barium hexafluorozirconate [Fm-3m] by evGW0@r2SCAN -> calculated minimum direct band gap 11.23 eV